clean mixed-dimer InP(001)-(2×4) surface, reaction Al(CH3)3(g) → Al(CH3)2* + CH3* (dissociative adsorption; Al(CH3)2 goes to the P atom and CH3 to the In atom) at the two atoms of one dimer (bare In and bare P), 2.77 nm² surface cell by r2SCAN+rVV10 => R(Al-P) in the transition-state geometry, new bond 2.32 Å, R(C-In) in the transition-state geometry, new bond 2.23 Å, d(Al–C) at the TS (bond cleaved) 2.81 Å, lower limit of the transition-state imaginary frequency 30 cm⁻¹